DFT results

B<sub>2</sub>Fe<sub>6</sub>Ge (space group No. 71) by r2SCAN → elongation of the equilibrium shape 1.04, flatness of the equilibrium shape 1.03, share of the equilibrium shape on its main form of face 32 %, mean surface energy of the equilibrium shape 1.95 J/m², formation energy of a 5 nm particle 0.064 eV per atom, sphericity of the equilibrium shape 0.96